Calculated properties

Calculations on HgBa2CdO4 (space group P4/mmm) with PW91 yield a density of states N(E) averaged over approximately EF ± 0.2 eV of 0.150 states/eV per atom.

With DFT-LDA, we obtain for TiMoS4 (space group P-6m2) (+1.5% (0001) biaxial strain) (remark: doubtful) a density of states N(E) averaged over approximately EF ± 0.2 eV of 0.262 states/eV per atom.

With DFT-LDA, we obtain for Ca2WN2 (space group C2/m) (+3% biaxial strain in the (100) plane) a density of states N(E) averaged over approximately EF ± 0.2 eV of 0.425 states/eV per atom.

With AM05, we obtain for HfCo2 (space group Fd-3m) (-1.5% (001) biaxial strain) a density of states N(E) averaged over approximately EF ± 0.2 eV of 1.326 states/eV per atom, a degree of spin polarisation around EF of 0.28 % and a maximum atom-resolved spin moment of 0.219 Bohr magnetons.

With r2SCAN meta-GGA, we obtain for ordered Si0.5Ge0.5 (space group P63/mmc) (remark: doubtful) a density of states N(E) averaged over approximately EF ± 0.2 eV of 0.322 states/eV per atom.

With DFT (PBE), we obtain for MgZrBi2 (space group R-3m) (-0.5% uniaxial strain along [0001]) a density of states N(E) averaged over approximately EF ± 0.2 eV of 0.420 states/eV per atom and a mean magnitude of the group velocity on the Fermi surface of 4.941 10⁵ m/s.

Calculations on InBSb2 (space group R3m) (at p = 3 GPa) with r²SCAN+D3(BJ) yield a density of states N(E) averaged over approximately EF ± 0.2 eV of 0.166 states/eV per atom and a mean magnitude of the group velocity on the Fermi surface of 4.415 10⁵ m/s.

Calculations on B2 CoGa (space group Pm-3m) with DFT-LDA yield a density of states N(E) averaged over approximately EF ± 0.2 eV of 0.597 states/eV per atom.